Calculated properties

We ran PBEsol on hexagonal CuNi (P-6m2) (3/3 superlattice) and found that its mean density of states in a window of roughly ±0.4 eV centred on EF is 1.016 states/eV per atom, its DOS spin polarization near EF is -50.25 % and its maximum local spin moment is 0.648 μB.
We ran PBEsol on monoclinic Ca4AgAuO6 (C2/m) (1/1 superlattice) and found that its V/N is 13.5 Å^3/atom.
When orthorhombic PdPtSe4 (Pca21) (2/2 superlattice) is calculated with PET-OMAD-S (machine-learned potential), the V/N is 19.3 Å^3/atom.
We ran PET-MAD-S 1.6 (machine-learned potential) on rhombohedral BaCa2Zn2CdIn (R3m) (1/1 superlattice) and found that its Debye temperature derived from elastic moduli is 200.0 K.
We ran SevenNet-0+D3(BJ) (machine-learned potential) on chalcopyrite CuBSe2 (I-42d) and found that its V/N is 16.6 Å^3/atom.
When Sr2MnZnO2Se2 (P3m1) is calculated with HSE06, the theoretical band-gap energy is 2.17 eV.
We ran r2SCAN on orthorhombic RuWO4 (Cmmm) (1/1 superlattice) and found that its mean density of states in a window of roughly ±0.4 eV centred on EF is 0.435 states/eV per atom, its Hill-averaged shear modulus GH is 105.0 GPa, its isotropic Young's modulus in the Voigt–Reuss–Hill (VRH) scheme is 278.6 GPa, its Poisson's ratio from the Hill-averaged bulk and shear moduli is 0.326, its polycrystalline longitudinal sound velocity is 6.791 km s⁻¹ and its isotropic aggregate VS is 3.449 km s⁻¹.
We ran PBEsol on cubic CoNi3S4 (P-43m) and found that its V/N is 15.8 Å^3/atom.
When α-cristobalite GeO2 (P41212) is calculated with HSE06, the theoretical band-gap energy is 5.55 eV. In experiments on GeO2 (rutile, P42/mnm), the band gap is 4.68 eV.
When Ir3PtCo2 (P3m1) is calculated with PBEsol+DMFT, the maximum dynamically screened moment of a d shell in the paramagnetic state is 1.176 μB, the maximum instantaneous local moment of a d shell is 1.761 μB and the quasiparticle mass enhancement factor m*/mb is 2.118.
When orthorhombic BeCu2SiS4 (Amm2) is calculated with r2SCAN, the theoretical band-gap energy is 0.52 eV.
We ran HSE06 on Cu2C2N2SeS (Pm) (1 + 1 superlattice) and found that its theoretical band-gap energy is 3.27 eV.